Formula & Symmetry & System & Method & Remark & Result \\
\hline
H atom elimination from Hf(O)H2 upon gas-phase electron capture to leave the Hf(O)H⁻ anion & - & - & CCSD(T)//ωB97X-D3(BJ) & not checked against measurements & thermochemical threshold at 0 K 1.33 eV \\
vapor-phase conversion of NbF5 and SiH2Cl2 into NbHF4 and SiHCl2F by exchange of ligands & - & - & CCSD(T)//ωB97X-D3(BJ) & not checked against measurements; its basis overbinds saddles with such heavy atoms, so the barrier is probably too low & 298 K activation enthalpy for the singlet channel measured from the separated-reactant asymptote 60.4 kJ mol⁻¹ \\
near-interface O vacancy with N incorporated in an amorphous Al2O3/bixbyite In2O3(001) stack & - & 5.2 Å deep in a-Al2O3, measured from interface 1 & HSE06 & one site in one model; not checked against measurements & binding energy of N relative to a free N atom (positive if bound), charge state 0 before and after binding 6.51 eV \\
otherwise clean Si0.25Ge0.75(001)-2×1, strained to the lattice of Si (−3.0%) & - & reaction Cl* + H* → HCl(g) (recombinative desorption) at the two atoms of one dimer (Si-Cl and Si-H), 2.36 nm² cell & r2SCAN+rVV10 & one random arrangement of the alloy & ZPE correction to the reaction energy, with separated products as the final state -0.08 eV \\
the aqueous reaction Si(NH2)(NHSiH3)3 + H3PO4 → SiH3(NH2) + Si(NH2)(NHSiH3)2(OP(O)(OH)2) & - & undissociated molecules at 1 mol/L in pure water, no explicit solvent & ωB97M-V/SMD//B3LYP-D4 & checked against only a few measurements & Gibbs free energy change for the reaction at 25 °C -59.3 kJ mol⁻¹; ΔrE (electronic) -71.2 kJ mol⁻¹ \\
reaction FeH(CO)3⁺(g) → FeH(CO)2(g) + CO⁺(g) & - & - & ωB97M-V//ωB97X-D3(BJ) & not checked against measurements; far from the other functionals; a ground state's spin is unsure & energy of dissociation at 0 K 8.07 eV \\
Al6Re & Cmcm, orthorhombic & - & r2SCAN & - & lattice parameter a 7.590 Å; lattice constant b 6.573 Å; unit-cell edge length c 8.9986 Å \\
the gas-phase dissociation Hf(vinyl)(OMe)3 → Hf(OMe)3 + C2H3 & - & - & r2SCAN-D4//ωB97X-D3(BJ) & not checked against measurements & BDE at 0 K 3.48 eV \\
beta-Si3N4 & P63/m & C on Si's site next to interstitial H, charge 0, spin 1/2, about Cs symmetry, nucleus: N with 1 C at 1.47 Å and 2 Si at 1.77 to 1.80 Å, 1.47 Å from the atom with the most spin, mean of 2 alike & HSE06 & this charge is never the stable one & isotropic ¹⁴N hfcc 7.06 MHz; b(¹⁴N) in A∥ = a + 2b 3.18 MHz; spin density integrated over the atom's Voronoi cell 0.061 electrons; PAW-sphere s spin population of the atom 0.002 electrons; p contribution to the site's PAW-sphere spin magnetisation 0.022 electrons \\
reaction RuO(tmm)* → Ru(tmm)* + O* on Ru(0001) & - & tmm: trimethylenemethane & r2SCAN+rVV10//rev-vdW-DF2 & this method puts whole depositions too far uphill & energy of reaction with all species adsorbed separately -0.25 eV \\
gas-phase ion-pair formation e⁻ + Zr(SiH3)(OMe)3 → Zr(SiH3)(OMe)2⁺ + OCH3⁻ + e⁻ & - & - & ωB97M-V//ωB97X-D3(BJ) & not checked against measurements & thermochemical threshold at 0 K 9.77 eV \\
amorphous Ga-Zn oxide (Ga:Zn = 5:1) & - & O atom (bonded to 3 Ga; 2.41 Å from the defect) at an O vacancy holding one H (charge -1; as H on metal; the missing O was bonded to 3 Ga; nearest metals Ga at 1.6 Å, Ga at 1.8 Å, Ga at 2.1 Å, Ga at 3.4 Å and Ga at 3.4 Å) & LAK on r2SCAN geometries & such values missed their lab check; a learned potential made the glass; metals trap two of the electrons, and in HSE06 such forms are almost never as stable as charge +1 & ¹⁷O quadrupole coupling constant (C_Q) 3.95 MHz \\